Calculated properties

La2Rh3AgSb4 in P-4m2
functional: DFT-r2SCAN
reflectance (450 nm): 41 %
reflectance (550 nm): 44 %
reflectance (633 nm): 41 %
reflectance (650 nm): 41 %

Ca2MgIr2In3 in Cm
functional: DFT-r2SCAN
reflectance (450 nm): 47 %
reflectance (550 nm): 51 %
reflectance (633 nm): 54 %
reflectance (650 nm): 55 %

Mg2Zr3Ag2 in Cmmm
functional: DFT-r2SCAN
reflectance (450 nm): 61 %
reflectance (550 nm): 69 %
reflectance (633 nm): 71 %
reflectance (650 nm): 71 %

CeW2Si2C in P4/mmm
functional: DFT-r2SCAN
reflectance (450 nm): 48 %
reflectance (550 nm): 51 %
reflectance (633 nm): 50 %
reflectance (650 nm): 50 %

Ca2Pt3CuSi4 in P-4m2
functional: DFT-r2SCAN
reflectance (450 nm): 47 %
reflectance (550 nm): 60 %
reflectance (633 nm): 67 %
reflectance (650 nm): 68 %

NiRh2Ir in I4/mmm
functional: DFT-r2SCAN
reflectance (450 nm): 76 %
reflectance (550 nm): 79 %
reflectance (633 nm): 79 %
reflectance (650 nm): 79 %

Ta3Mn2Fe in P4/mmm
functional: DFT-r2SCAN
reflectance (450 nm): 58 %
reflectance (550 nm): 57 %
reflectance (633 nm): 56 %
reflectance (650 nm): 56 %

MgRhPt6 in P4/mmm
functional: DFT-r2SCAN
reflectance (450 nm): 66 %
reflectance (550 nm): 71 %
reflectance (633 nm): 73 %
reflectance (650 nm): 73 %